Simulation summary

formula; space group; case; theory; r_min(Gd–Se), charge state q = +1 [Å]; off-centre displacement of the Gd atom at charge +1 [Å]
cubic Mg1 Se4 Zn3; P-43m, #215; Gd substitutional on Mg, alloy with an ordered atomic arrangement; r2SCAN; 2.72; 0.01